DFT results

Crystal; Symmetry; System; Functional; Result
NbRuGe; P-6m2; -; RPA@r2SCAN; formation enthalpy -0.41 eV per atom
In3Al3P2As4; P3m1; +1.5% biaxial strain in the (0001) plane; HSE; calculated Eg 1.32 eV
CaCuP; Amm2; -; HSE03; mean atomic volume 18.9 Å³ per atom
BiCrCl6; C2; on the lattice of BiCrBr6; HSE; electron effective mass 2.48 m₀